compound; symmetry; case; functional; E_vac − E_CBM [eV]
(101̄0)-oriented Cs₅RbCl₆ surface; P3̄m1; d_slab = 8.4 Å; DFT (PBEsol); 1.87